Simulation summary

compound; case; theory; remark; result
clean Mo(110) surface; "C atom (bonded to H, 2 C and Hf; C-C 1.41 to 1.42 Å, C-Hf 2.53 Å; one of 5 alike) of intact adsorbed HfCp2Me2, coverage 0.89 per nm²"; r2SCAN on r2SCAN+rVV10 geometries; "partly dissociated, with a bond stretched by over 18%; at best metastable, as a reacted form is lower"; "C Bader charge (ground state) -0.12 e; C Bader charge (core-hole state, incl. hole charge) -1.28 e; gain in QTAIM electron population of the adsorbate due to the core hole (exaggerates the charge transfer) 0.82; spread of initial-state C 1s binding-energy shifts over like sites (maximum minus minimum) 0.16 eV"
amorphous In-Ga-Zn oxide (In:Ga:Zn = 2:1:1); "O atom (bonded to 2 In and 2 Zn; 3.64 Å from the defect) at an O vacancy holding one H (charge +1; as H on metal; the missing O was bonded to 4 In; nearest metals In at 2.0 Å, In at 2.3 Å, In at 2.5 Å, In at 2.7 Å and In at 3.6 Å)"; DFT (r2SCAN); "such values missed their lab check; a learned potential made the glass"; "¹⁷O quadrupole coupling constant (C_Q) -3.06 MHz; asymmetry parameter η of the electric field gradient tensor 0.39"